Calculations on In solute atom at the Σ3 (112) symmetric tilt grain boundary about [1-10] in fcc Cu (solute swapped for a Cu atom 1.1 Å from the plane of the boundary, one per 0.63 nm² of boundary area) with DFT-r2SCAN (remark: this method missed its lab check) yield a segregation energy from a substitutional site in bulk Cu (negative if bound) of -0.04 eV. With r²SCAN ΔSCF on r²SCAN+rVV10 geometries, we obtain for a C atom (bonded to 3 H and Si; one of 3 alike) of intact adsorbed SiMe3Cl on fluorinated (-111) face of monoclinic-phase HfO2 carrying 18.3 fluorine atoms per square nanometer (adsorbed at a surface density of 0.76 × 10¹⁴ per cm²) (remark: its lab check passed, but had no case like this; the surface is metastable, as it has a lower form; a bond of the surface opens) a core-level C 1s binding energy (from the vacuum level of the adsorbate-free surface, calibrated to one measured line) of 290.97 eV.